Simulation summary

Within HSE06, β-cristobalite SiO2 in I-42d (+1.5% biaxial strain in the (100) plane) is found to have a calculated VBM–CBM gap of 7.4 eV. When unstrained SiO2 (quartz, P3121) is measured, the band gap is 9.0 eV (approximate). CrCo2Al in I4/mmm, tetragonal was studied in HSE06, where its calculated VBM–CBM gap equals 0.0 eV. Measurements on CrCo2Al (L2_1, Fm-3m) find a band gap of 0 eV (metallic, no gap). ZnCdGeSe4 in I-4, tetragonal was studied in DSH, where its calculated VBM–CBM gap equals 2.9 eV. AgHg2BSe4 in I-4, tetragonal (ε_biax = +0.8% in the (001) plane) was studied in LC-ωPBE, where its calculated VBM–CBM gap equals 5.0 eV. Within DSH, Al3InS2Se4 in P1, triclinic is found to have a calculated VBM–CBM gap of 3.5 eV. Within HSE06, Sn3CdSSe3 in R3m (remark: doubtful: the cells may differ in a second way, such as a distortion that only some of them made, so their differences needn't come from the stated change) is found to have a calculated VBM–CBM gap of 0.3 eV. Within DD-RSH-CAM, RbCdSbCl6 in P312, trigonal is found to have a calculated VBM–CBM gap of 5.8 eV. MnIrBr6 in R-3, rhombohedral was studied in r2SCAN+rVV10, where its calculated VBM–CBM gap equals 0.0 eV. Within HSE06, Ba2NF in R-3m, rhombohedral (external pressure of 4 GPa) is found to have a calculated VBM–CBM gap of 1.7 eV. Within evGW@r2SCAN, CsKRb2Mg4P4 in I4mm, tetragonal (biaxially strained by +2% in the (100) plane, cell otherwise fixed) is found to have a calculated VBM–CBM gap of 2.7 eV. PbCdS2 in Pmn21 (at 1 GPa) was studied in PBEsol, where its calculated VBM–CBM gap equals 0.2 eV. Within HSE06, LiPdH in P4/mmm is found to have a calculated VBM–CBM gap of 0.0 eV. K2CaIBr3 in Cm, monoclinic ([010] axis strained uniaxially by +3%) was studied in DD-RSH-CAM, where its calculated VBM–CBM gap equals 6.3 eV. Within HSE06, CrRh2 in P63/mmc (+2% biaxial strain in the (11-20) plane, other dimensions held) is found to have a calculated VBM–CBM gap of 0.0 eV. CaScZn4 in Pmmm, orthorhombic (ε_biax = -2% in the (001) plane) was studied in HSE06, where its calculated VBM–CBM gap equals 0.0 eV. MgCd3Se4 in Pmm2 was studied in HSE06, where its calculated VBM–CBM gap equals 1.9 eV. Ti3S2Te4 in P3m1, trigonal (external pressure of 4 GPa) was studied in HSE06, where its calculated VBM–CBM gap equals 0.0 eV. RbKAgTiOF5 in Imm2 was studied in v2-sregTM, where its calculated VBM–CBM gap equals 2.8 eV. La4P3Se in I4/mmm, tetragonal (same cell size and shape as Y4P3Se) was studied in HSE06, where its calculated VBM–CBM gap equals 0.0 eV. Within HSE06, In6SbAs5 in Cm (remark: doubtful) is found to have a calculated VBM–CBM gap of 0.3 eV. Within HSE12s+SOC, LaAgZnAl2 in Imm2, orthorhombic is found to have a calculated VBM–CBM gap of 0.0 eV. Sc3Sb2Se in Immm (-3.6% uniaxial strain along [100]) was studied in HSE06, where its calculated VBM–CBM gap equals 0.0 eV. Within PBEsol, Sr2Mg2PdPtSi4 in C222, orthorhombic (ε_biax = +0.75% in the (100) plane) is found to have a calculated VBM–CBM gap of 0.0 eV. BSe in R-3m (+1.6% biaxial strain in the (0001) plane) was studied in HSE06+D3(BJ), where its calculated VBM–CBM gap equals 2.3 eV. FeSi2 in Fm-3m, cubic (ε_biax = +1.2% in the (001) plane) was studied in HSE06, where its calculated VBM–CBM gap equals 0.0 eV. As measured, unstrained FeSi2 (Cmce) has a band gap of 0.88 eV (thermal gap extrapolated to 0 K, intrinsic range, resistivity vs temperature). Within HSE06, Sr2Y2LiAgSe6 in Amm2, orthorhombic is found to have a calculated VBM–CBM gap of 2.3 eV. YIrInGa4 in P4/mmm was studied in MS1, where its calculated VBM–CBM gap equals 0.0 eV. LaFClI in R3m, rhombohedral (biaxially strained by +1.5% in the (0001) plane, cell otherwise fixed) was studied in TPSSh, where its calculated VBM–CBM gap equals 4.1 eV. Within r2SCAN0, PbZnHg2S4 in I-42m, tetragonal is found to have a calculated VBM–CBM gap of 2.2 eV. Within PBEsol+D3(BJ), SiS in Cmc21, orthorhombic (ε_biax = +1% in the (010) plane) is found to have a calculated VBM–CBM gap of 0.4 eV. Within HSE06, Ca3Hf2O7 in I4/mmm is found to have a calculated VBM–CBM gap of 5.1 eV. CaZrSb2 in R3m was studied in HSE06, where its calculated VBM–CBM gap equals 0.0 eV.